{"compound": "Mg4Pd5Au", "space_group": "P4/mmm", "method": "r2SCAN+SOC", "DOS near EF (about ±0.2 eV) [states/eV per atom]": 0.276}